First-principles data

formula & method & result \\
\hline
10 um 4H-AlGaN2 (dopant conc. 2E+15 cm-3) & Quantum ESPRESSO (PBE) & breakdown voltage 2890 V; peak field at breakdown 3.09 MV/cm; log10 of the tunnelling current at breakdown -2.55 A/cm²; holes' ionisation threshold 3.69 eV \\
20 um 4H-Al3GaN4 (dopant conc. 2E+15 cm-3) & VASP (mBJ) & breakdown voltage 11500 V; peak field at breakdown 6.18 MV/cm; log10 of the tunnelling current at breakdown -7.09 A/cm²; field at which electrons ionise 10⁴ times per cm 6.96 MV/cm; electrons' drift velocity at breakdown 0.592 10⁷ cm/s \\
10-µm-thick wurtzite GaN drift layer doped at 6×10¹⁵ cm⁻³ & VASP (mBJ) & breakdown voltage 2020 V; peak field at breakdown 2.60 MV/cm; electrons' drift velocity at breakdown 0.921 10⁷ cm/s \\
InP (thickness 0.5 µm, doping 1e16 cm⁻³) & VASP (PBE) & breakdown voltage 20.7 V; log10 of the tunnelling current at breakdown 2.42 A/cm²; electrons' drift velocity at breakdown 0.609 10⁷ cm/s; field at which holes ionise 10⁴ times per cm 0.300 MV/cm \\
10 µm of 3C-C, doped to 8e15 cm⁻³ & VASP (PBE) & breakdown voltage 1530 V; electrons' drift velocity at breakdown 1.65 10⁷ cm/s; holes' ionisation threshold 6.28 eV \\
1 µm Ga2AsP film with a doping density of 1 × 10^15 cm^-3 & VASP (PBE) & breakdown voltage 35.6 V; log10 of the tunnelling current at breakdown -9.01 A/cm²; electrons' ionisation threshold 2.55 eV; electrons' drift velocity at breakdown 0.625 10⁷ cm/s; field at which holes ionise 10⁴ times per cm 0.343 MV/cm \\
20 um 4H-AlN (dopant conc. 2E+15 cm-3) & VASP (mBJ) & breakdown voltage 11500 V; peak field at breakdown 6.17 MV/cm; log10 of the tunnelling current at breakdown -10.3 A/cm²; field at which electrons ionise 10⁴ times per cm 6.54 MV/cm; electrons' drift velocity at breakdown 0.717 10⁷ cm/s \\
20 um 4H-SiC (dopant conc. 7E+15 cm-3) & VASP (PBE) & breakdown voltage 1450 V; peak field at breakdown 1.87 MV/cm; field at which electrons ionise 10⁴ times per cm 1.99 MV/cm \\